Simulation summary

We ran DFT-HSE06 on an added C atom (bonded to 3 C at 1.55 to 1.57 Å; 2.3 Å into the 4H-SiC from the interface) at C on Si's site (charge -1; spin moment 1 μB; 2.3 Å into the 4H-SiC from the interface) in a stack of SiO2 on 4H-SiC(1-100) (remark: one small model of the interface) and found that its ground-state intrinsic atomic orbital (IAO) charge on the carbon atom is -0.01 e.